Calculated properties

chalcopyrite MgGeP2, substitutional Mo on the Ge site, 1-in-10 replacement | DFT-r2SCAN | substitution energy 1.11 eV
NaTlO2 (P6_3/mmc, hexagonal), substitutional Hg on the Na site, 1-in-8 replacement | DFT-r2SCAN | substitution energy 2.89 eV
A15 Nb3Sn (Pm-3n, cubic), substitutional Pd on the Sn site, 1-in-8 replacement | DFT-r2SCAN | substitution energy 0.59 eV
Nb2TiMoC4 (I-4m2, tetragonal), substitutional Fe on the Mo site, 1-in-4 replacement | r2SCAN+rVV10 | substitution energy 1.73 eV